With r²SCAN, we obtain for Sc13Ag2 (P-1) a worst-axis ρ_0λ of 40.3 ×10⁻¹⁶ Ω m² and a transport spin polarisation of -19 %.
Calculations on Ag14AlSi (Amm2) with r²SCAN yield a worst-axis ρ_0λ of 15.9 ×10⁻¹⁶ Ω m².
Calculations on Zr4AgIn3 (I4/mmm) with r²SCAN yield a worst-axis ρ_0λ of 28.3 ×10⁻¹⁶ Ω m².
With r²SCAN, we obtain for PtSiBi (C2/m) a worst-axis ρ_0λ of 24.9 ×10⁻¹⁶ Ω m².